First-principles data

Sr4Ni2O7 (space group P21/c) was studied in PBEsol+DMFT at 600 K, where its magnetic ions' share of the states at the poorer edge of that gap equals 62 %.